Calculated properties

compound & space group & system & method & result \\
\hline
RbYO₂ & P6₃/mmc, No. 194 & P = 10 GPa & DFT (PBEsol) & average volume per atom 15.2 Å3/atom \\
Hf₅Ga₂Si₃ & R3̄m, No. 166 & - & DFT (PBEsol) & formation energy from the elements -0.43 eV/atom \\